Calculated properties

Calculations on Si substituting for N in r-BN (R3m) (1 in 32) with DFT (LDA) yield a net magnetic moment of the simulation cell (spin only) of 1 μB and a max. atomic spin moment m<sub>s</sub> of 0.651 μB. Calculations on a slab cut parallel to the (11-20) plane of Pd1 Se2 Sn1 (thickness: approx. 8 Å, indexing: ordered cell, substitution: Fe for outermost Sn) with DFT-HSE06 yield a DOS near E<sub>F</sub> (about ±0.2 eV) of 0.297 states/eV per atom, a spin polarisation of the electronic states near the Fermi level of 24.62 % and a max. atomic spin moment m<sub>s</sub> of 3.486 μB. Calculations on ordered Rb<sub>0.5</sub>Na<sub>0.5</sub>PbSb (No. 8) with DFT-r2SCAN yield a G<sub>Hill</sub> of 11.48 GPa, a VRH Young's modulus of 29.18 GPa, a Voigt-Reuss-Hill Poisson ratio ν<sub>VRH</sub> of 0.270, a longitudinal wave velocity of the polycrystalline aggregate of 2.514 km/s, an aggregate shear-wave velocity V<sub>S</sub> of 1.411 km/s and a Debye temperature derived from elastic moduli of 140.6 K. With DFT-r2SCAN, we obtain for Bi substituting for As (site 3 of 5) in ordered In<sub>0.5</sub>Ga<sub>0.5</sub>P<sub>0.375</sub>As<sub>0.625</sub> (No. 6) (on 1 of 10 sublattice sites) a unit cell dimension a of 9.804 Å, a b lattice parameter of 4.105 Å, a lattice parameter c of 9.918 Å, a mean dopant–neighbour distance over the 4 closest atoms of 2.793 Å and a relative change in mean atomic volume of 1.927 %. Calculations on the (100) Cd1 Mg2 Se2 Te1 surface (No. 36) (slab thickness = 6.5 Å) with PET-OMAD-S (machine-learned potential) yield a surface energy σ of 0.43 J m-2. Calculations on Ba substituting for Cs (5-fold site) in Cs3 Mn1 O3 (No. 1) (on 1 of 12 sublattice sites) with DFT-HSE06 yield a ΔE<sub>sub</sub> of -0.73 eV. With HISS, we obtain for FeCo3Ni2 (P3m1) a DOS near E<sub>F</sub> (about ±0.2 eV) of 0.333 states/eV per atom, a spin polarisation of the electronic states near the Fermi level of -41.63 % and a max. atomic spin moment m<sub>s</sub> of 3.253 μB. Calculations on the neutral Co vacancy in Co1 In2 O4 (No. 227) (28 atoms per supercell) with DFT-PBEsol yield a DOS near E<sub>F</sub> (about ±0.4 eV) of 0.284 states/eV per atom, a spin polarisation of the electronic states near the Fermi level of -98.25 %, a net magnetic moment of the simulation cell (spin only) of 11 μB and a max. atomic spin moment m<sub>s</sub> of 2.757 μB. Calculations on Nb2W3Si3C8 (P3m1) with DFT-HSE06 yield a DOS near E<sub>F</sub> (about ±0.4 eV) of 0.317 states/eV per atom. Calculations on In substituting for Hg in Cu2 Ge1 Hg1 Se2 Te2 (No. 5) (on 1 of 4 sublattice sites) with vdW-DF3-opt2 (remark: doubtful: it includes the strain energy of another functional's geometry) yield a ΔE<sub>sub</sub> of -0.28 eV. Calculations on the (10-10) In1 Ni2 Y1 surface (No. 194) (slab thickness = 11.3 Å) with DFT (LDA) (remark: doubtful: it includes the strain energy of another functional's geometry) yield a surface energy σ of 1.83 J m-2. Calculations on Au2 Pd5 Zn2 (No. 12) with r2SCAN+SOC yield a ΔE<sub>f</sub> of -0.32 eV/atom. With HSEsol, we obtain for the (100) surface of Hf3NiGe2 (Pnma) (15.9 Å film) a DOS near E<sub>F</sub> (about ±0.2 eV) of 0.402 states/eV per atom. Calculations on the neutral Au vacancy in Au1 Ba2 (No. 140) (supercell of 24 atoms, under barium-rich conditions) with r2SCAN+SOC (remark: doubtful: it includes the strain energy of another functional's geometry) yield a formation energy of 0.14 eV. With rMS-RPBEl, we obtain for MgGa2Al2 (I4/mmm) a DOS near E<sub>F</sub> (about ±0.2 eV) of 0.295 states/eV per atom. Calculations on Pb substituting for Ag in Ag1 Ti2 (No. 139) (on 1 of 9 sublattice sites) with DFT-r2SCAN yield a unit cell dimension a of 2.921 Å, a lattice parameter c of 12.20 Å, a mean dopant–neighbour distance over the 12 closest atoms of 2.971 Å and a relative change in mean atomic volume of 1.620 %. Calculations on Ta4Nb5W (Amm2) with PET-MAD-S 1.6 (machine-learned potential) yield an aggregate shear-wave velocity V<sub>S</sub> of 1.520 km/s and a Debye temperature derived from elastic moduli of 195.5 K. With DFT (LDA), we obtain for a 2D sheet of Ga2 Mg2 S5 (No. 164) (N = 2 layers) an EA of 4.31 eV. With WC, we obtain for Al4 La1 Sc1 (No. 216) (remark: doubtful: it includes the strain energy of another functional's geometry) a ΔE<sub>f</sub> of -0.44 eV/atom. Calculations on a neutral interstitial H atom in At1 Co1 O6 Pb1 (No. 149) (27 atoms per supercell) with DFT-PBEsol (remark: doubtful: the cell isn't fully relaxed) yield a theoretical occupied-unoccupied gap of 0.000 eV. With DFT-r2SCAN, we obtain for Mo3 V3 W2 (No. 71) a volume of 14.7 Å³/atom. With DFT-r2SCAN, we obtain for the (110) Al1 Co2 Mo1 surface (No. 123) (slab thickness = 9.5 Å) an average distance from each atom to its closest neighbor of 2.439 Å, a geometric slab thickness excluding atomic radii of 8.024 Å and a separation of the closest pair of atoms of 2.360 Å. With PET-OMat-S (machine-learned potential), we obtain for Sn substituting for As (site 1 of 2) in In2Al2PAs3 (Amm2) (1 in 12) a ΔE<sub>sub</sub> of 1.68 eV. Calculations on the (10-10) Ni3 Rh1 surface (No. 194) (slab thickness = 8.8 Å) with DFT-r2SCAN yield a net spin moment of 0.90 μ_B/atom. Calculations on the (100) Al1 V5 surface (No. 65) (slab thickness = 6.4 Å) with HSE12s yield a DOS near E<sub>F</sub> (about ±0.2 eV) of 0.928 states/eV per atom. With MS-B86bl, we obtain for the neutral Au vacancy (site 1 of 2) in Ag12 Au3 In1 (No. 123) (32 atoms per supercell) a DOS near E<sub>F</sub> (about ±0.4 eV) of 0.286 states/eV per atom. With DFT-r2SCAN, we obtain for the (11-20) Ba1 Ga4 Ir2 Pd1 surface (No. 166) (slab thickness = 6.4 Å) a theoretical VBM–CBM gap of 0.00 eV. With PBEsol+DMFT, we obtain for the (10-10) Co1 S2 Ti6 surface (No. 189) (slab thickness = 11.6 Å) a largest lasting magnetic moment of any d shell in the paramagnetic regime of 0.576 μB, a largest unscreened (instantaneous) d-shell local moment of 1.728 μB and a mass enhancement m*/m of 1.392. Calculations on the (110) Cr4 V1 W3 surface (No. 123) (slab thickness = 6.3 Å) with DFT-r2SCAN yield a surface energy σ of 3.57 J m-2. Calculations on the (001) Al1 Co1 La1 surface (No. 14) (slab thickness = 10.1 Å) with DFT-r2SCAN yield a DOS near E<sub>F</sub> (about ±0.2 eV) of 0.646 states/eV per atom. With DFT-PBEsol, we obtain for At1 Ca1 H1 O1 (No. 12) a static ε<sub>r</sub> of 9.1. With vdW-DF-C09, we obtain for a neutral Sr-on-Ba antisite in As2 Ba1 Sr1 Zn1 (No. 36) (30 atoms per supercell, pure elements as reference) (remark: doubtful: it includes the strain energy of another functional's geometry) a formation energy of 0.17 eV.